With r2SCAN, we obtain for the (0001) surface of HfMn6Sn6 [P6/mmm] a vacuum work function of 4.60 eV.
Calculations on the (010) surface plane of HgBiSb [C2/m] with r2SCAN+rVV10 yield a vacuum work function of 4.15 eV.
With r2SCAN, we obtain for the (110) surface plane of antiperovskite Sc3AlC [Pm-3m] a vacuum work function of 2.45 eV.
Calculations on the (101) surface plane of CoInSn [Pnma] with r2SCAN yield a vacuum work function of 4.23 eV.
With r2SCAN, we obtain for the (001) surface of BaMgSi [P4/nmm] a vacuum work function of 1.58 eV.
Calculations on the (10-12) surface plane of Ti5As3 [P6_3/mcm] with r2SCAN yield a vacuum work function of 3.95 eV.
With r2SCAN, we obtain for the (111) surface plane of Ti7Ni3 [P4/mmm] (without spin polarization) a vacuum work function of 3.88 eV.
With r2SCAN, we obtain for the (100) surface plane of Hf6Fe5Cu [Immm] a vacuum work function of 4.15 eV.